Within PBEsol, AlIn (P4/mmm) is found to have a bulk resistivity × MFP, c direction of 5.011 10⁻¹⁶ Ω m².
MoAu5 (P-3m1) was studied in PBE, where its bulk resistivity × MFP, c direction equals 7.697 10⁻¹⁶ Ω m².
ZrAl (P4/mmm) was studied in PBEsol, where its bulk resistivity × MFP, c direction equals 12.65 10⁻¹⁶ Ω m².
AlNi (P4/mmm) was studied in r²SCAN, where its bulk resistivity × MFP, c direction equals 7.293 10⁻¹⁶ Ω m².